Simulation summary

formula  system  method  result
N2/Ru(10-15)  -  rev-vdW-DF2  minimum adsorbate–surface N–Ru distance 2.03 Å; intra-adsorbate N–N bond length 1.32 Å
N2H4 on unpassivated RuAl(110)  molecular adsorbate, areal density 1.00 nm⁻²  vdW-DF2  shortest N-Ru bond length between adsorbate and surface 2.33 Å